DFT results

At the r2SCAN+U+rVV10 level, CrCaTlCl6 in P-31c shows a mean Bader effective charge Q<sub>B</sub> of Tl of 0.80 e, a mean Bader effective charge Q<sub>B</sub> of Ca of 1.60 e, a mean Bader effective charge Q<sub>B</sub> of Cr of 1.67 e and a mean Bader effective charge Q<sub>B</sub> of Cl of -0.68 e.
At the r2SCAN+rVV10 level, ordered Cs<sub>0.5</sub>Rb<sub>0.5</sub>AlI<sub>4</sub> in R-3, no. 148 shows a mean Bader effective charge Q<sub>B</sub> of Cs of 0.86 e, a mean Bader effective charge Q<sub>B</sub> of Rb of 0.85 e, a mean Bader effective charge Q<sub>B</sub> of Al of 2.20 e and a mean Bader effective charge Q<sub>B</sub> of I of -0.76 e.
At the r2SCAN+rVV10 level, KHIF in Cm, no. 8 shows a mean Bader effective charge Q<sub>B</sub> of K of 0.86 e, a mean Bader effective charge Q<sub>B</sub> of H of 0.67 e, a mean Bader effective charge Q<sub>B</sub> of I of -0.74 e and a mean Bader effective charge Q<sub>B</sub> of F of -0.79 e.
According to r2SCAN+rVV10, Ba3MnThS6 in R-3c has a mean Bader effective charge Q<sub>B</sub> of Ba of 1.48 e, a mean Bader effective charge Q<sub>B</sub> of Mn of 1.24 e, a mean Bader effective charge Q<sub>B</sub> of Th of 2.30 e and a mean Bader effective charge Q<sub>B</sub> of S of -1.33 e.
According to r2SCAN+rVV10, LiGa<sub>4</sub>AlTe<sub>8</sub> in P-42m, no. 111 has a mean Bader effective charge Q<sub>B</sub> of Li of 0.87 e, a mean Bader effective charge Q<sub>B</sub> of Ga of 0.70 e, a mean Bader effective charge Q<sub>B</sub> of Al of 1.96 e and a mean Bader effective charge Q<sub>B</sub> of Te of -0.70 e.
At the r2SCAN+rVV10 level, GdBi in Fm-3m shows a mean Bader effective charge Q<sub>B</sub> of Gd of 1.58 e and a mean Bader effective charge Q<sub>B</sub> of Bi of -1.58 e.
According to r²SCAN, La2Au3InAl4 in P-4m2 has a mean Bader effective charge Q<sub>B</sub> of La of 1.54 e, a mean Bader effective charge Q<sub>B</sub> of Au of -2.62 e, a mean Bader effective charge Q<sub>B</sub> of In of -0.74 e and a mean Bader effective charge Q<sub>B</sub> of Al of 1.38 e.
According to r2SCAN+rVV10, FrAlCl<sub>4</sub> in Pnma, no. 62 has a mean Bader effective charge Q<sub>B</sub> of Fr of 0.91 e, a mean Bader effective charge Q<sub>B</sub> of Al of 2.46 e and a mean Bader effective charge Q<sub>B</sub> of Cl of -0.84 e.